Computed values

RPBE predicts that a (0001)-oriented surface of Fe6CoGe (space group R-3m) (remark: on (0001), next to Fe) has a RPBE transition-state energy for H2 dissociation of 0.10 eV and a dissociative chemisorption energy of H2 with fragments on neighbouring sites at the RPBE level of -0.66 eV.

RPBE predicts that a (0001)-oriented surface of Ni2AsTe2 (space group P63/mmc) (remark: on (0001), next to Ni and Te) has a RPBE transition-state energy for H2 dissociation of 2.07 eV and a dissociative chemisorption energy of H2 with fragments on neighbouring sites at the RPBE level of 2.03 eV.